Simulation summary

With r2SCAN+rVV10, we obtain for a single In adatom at a close-packed step of Cu(100) (remark: this method missed its lab check on metal adatoms) an adsorption energy at the step foot, relative to the free atom (negative = bound) of -3.471 eV. Calculations on a lone Bi adatom at a step of Pt(100) whose edge runs along a close-packed row with PBEsol (remark: the same calculation in r2SCAN+rVV10 missed its lab check on metal adatoms) yield an adsorption energy at the step foot, relative to the free atom (negative = bound) of -5.531 eV. With PBEsol, we obtain for a lone Ag adatom at a step of Rh(100) whose edge runs along a close-packed row (remark: the same calculation in r2SCAN+rVV10 missed its lab check on metal adatoms) an adsorption energy at the step foot, relative to the free atom (negative = bound) of -3.450 eV. Calculations on a lone Fe adatom at a step of W(110) whose edge runs along a close-packed row with PBEsol (remark: the same calculation in r2SCAN+rVV10 missed its lab check on metal adatoms) yield an adsorption energy at the step foot, relative to the free atom (negative = bound) of -5.632 eV. Calculations on a lone Co adatom at a step of Mo(110) whose edge runs along a close-packed row with RPBE (remark: the same calculation in r2SCAN+rVV10 missed its lab check on metal adatoms; functionals disagree on its spin) yield an adsorption energy at the step foot, relative to the free atom (negative = bound) of -4.276 eV. Calculations on the Cr monomer at an A step (square microfacet) on Al(111) with RPBE (remark: the same calculation in r2SCAN+rVV10 missed its lab check on metal adatoms) yield an adsorption energy at the step foot, relative to the free atom (negative = bound) of -2.632 eV. Calculations on a single Sb adatom at a B step (with a triangular microfacet) of Ru(0001) with RPBE (remark: not checked against measurements) yield an adsorption energy at the step foot, relative to the free atom (negative = bound) of -4.428 eV. Calculations on an isolated Ir atom adsorbed at the B-type ledge of Re(0001) (triangular microfacet geometry) with RPBE (remark: the same calculation in r2SCAN+rVV10 missed its lab check on metal adatoms) yield an adsorption energy at the step foot, relative to the free atom (negative = bound) of -6.681 eV. Calculations on the Au monomer at an A step (square microfacet) on Mg(0001) with PBEsol (remark: the same calculation in r2SCAN+rVV10 missed its lab check on metal adatoms; the adatom is metastable, as it's lower once it enters or rearranges the surface) yield an adsorption energy at the step foot, relative to the free atom (negative = bound) of -4.553 eV. With RPBE, we obtain for the Cu monomer at an A step (square microfacet) on Hf(0001) (remark: the same calculation in r2SCAN+rVV10 missed its lab check on metal adatoms; the slab's magnetism may be an artefact) an adsorption energy at the step foot, relative to the free atom (negative = bound) of -3.604 eV. Calculations on the Cr monomer at an A step (square microfacet) on Co(0001) with r2SCAN+rVV10 (remark: this method missed its lab check on metal adatoms; functionals disagree on its spin) yield an adsorption energy at the step foot, relative to the free atom (negative = bound) of -3.337 eV. Calculations on a lone Co adatom at a step of Nb(110) whose edge runs along a close-packed row with PBEsol (remark: the same calculation in r2SCAN+rVV10 missed its lab check on metal adatoms; functionals disagree on its spin) yield an adsorption energy at the step foot, relative to the free atom (negative = bound) of -5.707 eV.